crystal, functional, remark, 0 K dissociation energy [eV]
gas-phase elimination of the PF3⁻ anion from CuCl(PF3)⁻ to leave CuCl, ωB97M-V//ωB97X-D3(BJ), not checked against measurements, 2.77